First-principles data

[DFT (PBEsol)] lateral P diffusion within the coincidence-lattice interface of Rh(111) on N-terminated TiN(111), domain-matched at 16:13 surface unit cells, 13.9° twist, TiN carrying strains of -0.4% and -0.4% (remark: the same calculation in r2SCAN missed its lab check; an idealized interface): ΔE_sub of P relative to the most stable P state there = 0.00 eV, ΔE(P_Rh–V_Rh) vs. the lowest-energy P configuration there = 0.46 eV
[DFT (r2SCAN)] P diffusion along the coincidence interface of Rh(111) with N-terminated WC-type TaN(0001), matched at 16:13 surface cells, rotated by 13.9°, TaN strained by 1.5% and 1.5% (remark: this method missed its lab check; an idealized interface): ΔE_sub of P relative to the most stable P state there = 0.00 eV, ΔE(P_Rh–V_Rh) vs. the lowest-energy P configuration there = 0.03 eV